Computed values

formula & system & theory & remark & aluminum character of the conduction band edge [%] & CBM spin splitting (minority − majority) [eV] \\
\hline
3C-SiC (F-43m) with Al on 1.56% of the C sites (7.6×10²⁰ cm⁻³) & periodic array of neutral dopants, at the undoped r2SCAN lattice, no spin-orbit coupling & r2SCAN meta-GGA & not checked against measurements & 1.4 & 0.012 \\